First-principles data

According to r2SCAN+rVV10, a (21-30) slab of Fr2SrCdAt6 [P-3m1] (remark: perhaps lowered by a distortion) has a surface energy of 0.2 J/m2.
At the r2SCAN meta-GGA level, a (100) slab of Ru2MnAl [Fm-3m] shows a surface energy of 2.8 J/m2.